Computed values

Within ωB97M-V/SMD//B3LYP-D4, the aqueous cleavage of the Sn-O bond of Sn(OH)F2-OSn(OH)3 (a cluster model of SnO2) by H3PO4 (3 further explicit waters, etchant at 1 mol/L, a path on which the metal first binds the new group) (remark: this method missed its lab check; rough, as its top isn't a saddle; the metal has fewer neighbors than in many solids, so may react far more easily than its film; the metal may hold too few waters; ωB97M-V's barriers on metals are below measured ones; forms with a further bridge, which can be much lower, were left out) is found to have a largest free energy barrier at 25 °C measured from the reactants or any preceding minimum of 50.2 kJ/mol and a decadic logarithm of the Eyring–Polanyi rate per bond in s⁻¹ at 25 °C with etchant at 1 mol dm⁻³ of 4.0. Within LC-ωPBE-D3(BJ)/SMD//B3LYP-D4, OH⁻-mediated Ta–O bond scission in the Ta$_{2}$O$_{5}$ model cluster TaO(OH)$_{2}$-OTaO(OH)$_{2}$ in water (extra explicit H2O: 4, etchant: 1 mol/L, reaction type: hydrolysis) (remark: this method missed its lab check; the metal has fewer neighbors than in many solids, so may react far more easily than its film; the metal may hold too few waters; ωB97M-V's barriers on metals are below measured ones; forms with a further bridge, which can be much lower, were left out) is found to have a largest free energy barrier at 25 °C measured from the reactants or any preceding minimum of 56.3 kJ/mol and a decadic logarithm of the Eyring–Polanyi rate per bond in s⁻¹ at 25 °C with etchant at 1 mol dm⁻³ of 2.9. Within ωB97M-V/SMD//B3LYP-D4, the aqueous Si(OH)$_{3}$-CH$_{2}$Si(OH)$_{3}$ + F⁻ reaction (Si-C cleavage, SiC or SiCO cluster model) (associative pathway, 3 additional explicit waters, etchant concentration 1 mol/L) (remark: this method missed its lab check) is found to have a largest free energy barrier at 25 °C measured from the reactants or any preceding minimum of 125.1 kJ/mol, a decadic logarithm of the Eyring–Polanyi rate per bond in s⁻¹ at 25 °C with etchant at 1 mol dm⁻³ of -9.1 and a per-bond log_10(k$_{TST}$/L mol⁻¹ s⁻¹) at 25 °C in the dilute limit of -9.1. Within ωB97M-V/SMD//B3LYP-D4, Ti–O bond cleavage in Ti(OH)F$_{2}$-OTi(OH)$_{3}$ (a cluster model of TiO$_{2}$) by HF in aqueous solution (with 3 more explicit water molecules and 1 mol dm⁻³ etchant, entering group attaches to the metal first, not the most favourable route found) (remark: this method missed its lab check; the metal has fewer neighbors than in many solids, so may react far more easily than its film; the metal may hold too few waters; ωB97M-V's barriers on metals are below measured ones; forms with a further bridge, which can be much lower, were left out) is found to have a largest free energy barrier at 25 °C measured from the reactants or any preceding minimum of 65.6 kJ/mol.